Simulation summary

[HSEsol] M'-lutetium tantalate: theoretical min. direct gap = 5.926 eV
[r2SCAN meta-GGA] CrIrTa₂ in P4/mmm, (001) plane strained biaxially by -3.6%, remaining dimensions unchanged: average DOS within approximately ±0.2 eV of the Fermi level = 0.541 states/eV per atom, average vF = 4.225 10⁵ m/s, strain energy = 70.30 meV/atom, mean in-plane stress (negative in compression) = -22.39 GPa
[CAM-B3LYP+SOC] GeO₈Si₃ in Cc (remark: doubtful: it includes the strain energy of another functional's geometry): energy of mixing ΔE_mix (reference states: SiO₂ and GeO₂, both in space group C2/c) = 4.167 meV/atom
[GGA-PBEsol] Ag₂HgPbTe₄ in I4̄2m: frequency of the lowest Γ-point optical mode (negative values denote imaginary frequencies) = 25.78 cm-1
[r2SCAN meta-GGA] LiSe₂Zr in P3̄m1, -1.5% [0001] uniaxial strain: average DOS within approximately ±0.2 eV of the Fermi level = 0.407 states/eV per atom, average vF = 5.159 10⁵ m/s, strain energy = 1.267 meV/atom, tension-positive uniaxial stress = -1.351 GPa
[r2SCAN meta-GGA] FeLu₂Mn₃ in R3̄m (remark: doubtful; without LO-TO splitting): highest phonon wavenumber at q = 0 (without LO–TO splitting) = 256 cm-1
[r2SCAN meta-GGA] Cs3AuBr2 in Immm: max. Γ phonon freq. (computed cell) = 77.73 cm-1
[HSE03] Al₄NP₂Sb in P4̄m2: average volume per atom = 19 Å^3/atom